Simulation summary

Compound	System	Method	Remark	Log10 of the net rate per site in s⁻¹, ignoring competing reactions (150 °C)	Log10 of the net rate per site in s⁻¹, ignoring competing reactions (250 °C)	Log10 of the net rate per site in s⁻¹, ignoring competing reactions (350 °C)
a-HfO2 with a surface OH coverage of 6.7 per nm²	reaction O-[C6H12BO2]* + HfCl4 → O-HfCl3* + [C6H12BO2]Cl at a full inhibitor layer of pinacolborane (bound by HBpin + H* → BC6H12O2* + H2; 3.3 per nm²), less one molecule per cell,, at a gas pressure of 10 Pa, in a 1.19 nm² simulation cell	transition-state theory on optB88-vdW//r²SCAN+rVV10	not checked against measurements; one patch of a glass that a learned potential made; with estimated vibrations	-5.7	-4.7	-4.0